Computed values

Ti2SbTe2 in R-3m, nanosheet, 3-layer-thick film by HSEsol → work function 4.79 eV
Hf2Pt3Pd3 in P63/mmc, neutral Hf vacancy defect (site 1 of 2), 32-atom supercell by DFT (PBEsol) → density of states within about 0.4 eV of the Fermi level 0.497 states/eV per atom
HfSSe in C2/m, sheet, 5 layers by DFT (r2SCAN) → computed band gap 0.98 eV
CoPd2Ni9 in P4/mmm, neutral Ni vacancy (site 2 of 4), 48-atom cell by DFT (PBEsol) (remark: doubtful) → net spin moment of the cell 32.42 μB
Sr2TiSnO6 in Fm-3m by SevenNet-l3i5 (machine-learned potential) → highest zone-centre vibration of the computed cell 802.0 cm⁻¹
Ti2VMoC4 in R3m, Mn at the vanadium position, 1/4 substitution by DFT (r2SCAN) → substitution energy 1.39 eV
Y3Pd12Ag in P4/mmm by DFT (PBEsol) → density of states within about 0.4 eV of the Fermi level 0.710 states/eV per atom
Si6Ge5Sn in Pm, neutral Si vacancy defect (site 1 of 6), 24-atom supercell by DFT (r2SCAN) → mean outward shift of the defect site's first shell of neighbours -0.574 Å, largest shift of a host atom 2.011 Å
Mg2Ni3In3 in P63/mcm, Si at the In position, 1/12 substitution by DFT (r2SCAN) → density of states within about 0.4 eV of the Fermi level 0.369 states/eV per atom
Sc4SbTe4 in C2/m by PET-OMat-S (machine-learned potential) → volume 28.1 Å³ per atom
TaAlSi in P3212, (0001) surface, 6.7 Å film by DFT (r2SCAN) → work function 3.98 eV
Zr2Rh2In in P4/mbm, neutral In-on-Rh antisite, 30-atom cell, from the pure elements by DFT (r2SCAN) (remark: doubtful) → defect formation energy 1.33 eV
HfGe2SiO8 in C2/m by DFT-LDA → computed widest gap near the Fermi level 2.425 eV, computed gap between filled and empty levels 2.425 eV
Al3PAs2 in Cmc21, (010) face, 10.3 Å thin film by HSE12 → electron affinity 3.56 eV
MgCd2O3 in Cmc21, (100) surface, 15.8 Å film by DFT (r2SCAN) → computed band gap 1.40 eV
Cu6MnO8 in I4/mmm, Al at the Cu position, 1/12 substitution by DFT (r2SCAN) (remark: doubtful: the cells may be in different spin or electronic states, so their differences needn't come from the stated change) → spin polarisation near the Fermi level 21.86 %, net spin moment of the cell 13.91 μB
BaTeSe2 in P4mm, Rb at the Ba position, 1/8 substitution by rMS-RPBEl (remark: doubtful: it includes the strain energy of another functional's geometry) → substitution energy 2.18 eV
Hf2NiSi2 in C2/m by DFT (PBEsol) → lowest optical phonon at the zone centre (negative if imaginary) 90.66 cm⁻¹
Zr2Ti3Ni2 in C2/m by DFT-LDA → computed band gap 0.00 eV
CaCo2As2 in P4/nmm, (100) face, 4.0 Å thin film by DFT (r2SCAN) (remark: doubtful: it includes the strain energy of another functional's geometry) → surface energy 0.80 J/m²
HfS2Cl2, Te substituting for Cl in a sheet, 1 in 12 by hybrid DFT (HSE06) (remark: doubtful) → ionization potential 6.64 eV
ordered Rb0.5K0.5Au in Amm2, (010) face, 4.7 Å thin film by hybrid DFT (HSE06) → electron affinity 1.47 eV
Pd4AgZn5 in P4/mmm, Pt at the Ag position, 1/4 substitution by MS1 (remark: doubtful: it includes the strain energy of another functional's geometry) → substitution energy -1.05 eV
Sc4Ru3Co in I4/mmm, (100) face, 4.4 Å thin film by DFT (r2SCAN) → computed band gap 0.00 eV
CaPb2 in Pnma by DFT (r2SCAN) → computed band gap 0.00 eV
ordered Zr3In0.75Ga0.25 in P4/mmm, neutral Zr vacancy defect (site 2 of 5), 32-atom supercell by HISS → density of states within about 0.4 eV of the Fermi level 0.709 states/eV per atom
RuTlF6 in R-3m, (11-20) face, 7.7 Å thin film by optPBE-vdW → ionization potential 8.03 eV
Sc6Bi2SbSe3 in C2/m by DFT (r2SCAN) → energy of formation -1.36 eV per atom
TiRh2 in Pnma, (001) face, 15.6 Å thin film by DFT-LDA (remark: doubtful: it includes the strain energy of another functional's geometry) → surface energy 2.70 J/m²
Pd12CuSb3 in P4/mmm, neutral Sb-on-Pd antisite defect (site 4 of 5), 32-atom supercell by DFT (r2SCAN) → density of states within about 0.4 eV of the Fermi level 0.453 states/eV per atom
D03 Fe3Ga in Fm-3m, As at the Fe position (next to 4 Fe and 4 Ga), 1/24 substitution by PBEsol+DMFT → largest lasting moment of a d shell in the paramagnet 2.352 μB, largest instantaneous moment of a d shell 2.627 μB
Zr2TiCu in P4/mmm, (110) face, 10.8 Å thin film by DFT (PBEsol) → work function 3.91 eV